Simulation summary

At the rev-vdW-DF2 level, H₂* on Si-terminated tetragonal WSi₂(112) with O* preadsorbed at 12.1 nm⁻² (slab area 1.24 × 10⁻¹⁴ cm² per cell) (remark: the surface itself rearranges; may include a further rebuilding of the surface) shows a H–H bond length in the adsorbate of 0.75 Å.
According to rev-vdW-DF2, H₂ adsorbed on the Ir(211) surface with 2.2 preadsorbed EtCp ligands per nm² (slab area 1.82 × 10⁻¹⁴ cm² per cell) has a H–H bond length in the adsorbate of 0.75 Å.